First-principles data

Calculations on ordered In₀.₆Al₀.₄As₀.₂Sb₀.₈ (C2, #5) with DFT (PBEsol) yield a B0 of 50 GPa.
With SevenNet-l3i5 (machine-learned potential), we obtain for ordered Zr₀.₅Ti₀.₅Ag₄ (C2/m, #12) a B0 of 98 GPa.
Calculations on Ni₅CoMnFe₅ (Cm, #8) with PET-OMat-S (machine-learned potential) yield a B0 of 120 GPa.
Calculations on ordered Rb₀.₅Na₀.₅PbAs (Cm, #8) with r2SCAN meta-GGA yield a B0 of 24 GPa.
With SevenNet-0 (machine-learned potential), we obtain for ordered Zn₀.₅Cd₀.₅SnO₃ (R3, #146) a B0 of 161 GPa.
With PET-OMat-S (machine-learned potential), we obtain for InPd₂SbBi (C2/m, #12) a B0 of 82 GPa.
Calculations on Co₂Mo (Cmcm, #63) with DFT (PBEsol) yield a B0 of 286 GPa.
Calculations on Pb₈Sc₃Zr₅ (Cm, #8) with PET-OMAD-S (machine-learned potential) yield a B0 of 79 GPa.
Calculations on TeAsI (P2₁/m, #11) with rVV10 yield a B0 of 24 GPa.
With r2SCAN meta-GGA, we obtain for Hf2WAlGa2 (C2/m) a B0 of 158 GPa.
With r2SCAN meta-GGA, we obtain for Ir2ZnAl (P4/mmm) a B0 of 242 GPa.
Calculations on Ga₈ZnNi₆ (R3̄, #148) with DFT (PBEsol) yield a B0 of 143 GPa.
Calculations on Sr3CaAu2P2 (Cm) with DFT (PBEsol) (remark: doubtful: it relaxed to a cell whose proportions differ from the given one's by over 8%) yield a B0 of 35 GPa.
With PET-OMat-S (machine-learned potential), we obtain for Mo₄W₂C₅Si (P3m1, #156) a B0 of 315 GPa.
With PET-OMat-S (machine-learned potential), we obtain for ordered PbSn₂Zn₀.₅Hg₀.₅Se₄ (C2/m, #12) a B0 of 48 GPa.
With BEEF-vdW, we obtain for MgCs₂Si (Cmcm, #63) a B0 of 11 GPa.
With DFT (PBEsol), we obtain for Sc3MnNi2 (P4/mmm) a B0 of 104 GPa.
Calculations on Sn₂Ru (I4/mcm, #140) with SevenNet-l3i5 (machine-learned potential) yield a B0 of 103 GPa.
Calculations on ZrHf2Ta2Co (I-4m2) with SevenNet-0 (machine-learned potential) (remark: doubtful: it relaxed to a cell whose proportions differ from the given one's by over 8%) yield a B0 of 139 GPa.
Calculations on Ga₂AgNaSe₄ (I4̄, #82) with r2SCAN meta-GGA yield a B0 of 45 GPa.
With MACE-MPA-0 (machine-learned potential), we obtain for Al₆NiCu₄Co (P2/m, #10) a B0 of 147 GPa.
With DFT (PBEsol), we obtain for Nb₂Ta₅N₇ (P6̄m2, #187) a B0 of 355 GPa.
Calculations on TaNaBr₆ (C2/m, #12) with PET-OMat-S+D3(BJ) (machine-learned potential) yield a B0 of 12 GPa.
Calculations on In3Ga3SSe5 (Cm) with SevenNet-l3i5+D3(BJ) (machine-learned potential) yield a B0 of 27 GPa.
Calculations on Ca₂TeCl₂ (P3̄m1, #164) with vdW-DF3-opt2 yield a B0 of 39 GPa.
With DFT (PBEsol), we obtain for TlYSeTe (P6̄m2, #187) a B0 of 40 GPa.
Calculations on NiMoTi₄ (P4/mmm, #123) with SevenNet-0 (machine-learned potential) yield a B0 of 146 GPa.
With PET-OMAD-S (machine-learned potential), we obtain for Ir₂HfY (P4/mmm, #123) a B0 of 161 GPa.
Calculations on Zn₆AgPt₅ (Cmmm, #65) with PET-OMAD-S (machine-learned potential) yield a B0 of 172 GPa.
Calculations on Mo₁₃NbTa₂ (P4/mmm, #123) with DFT (PBEsol) yield a B0 of 267 GPa.
Calculations on silver metaborate (AgBO₂) (I4̄2d, #122) with DFT (PBEsol) yield a B0 of 208 GPa.
Calculations on Au2Ag2SnBi (I4mm) with DFT (PBEsol) yield a B0 of 98 GPa.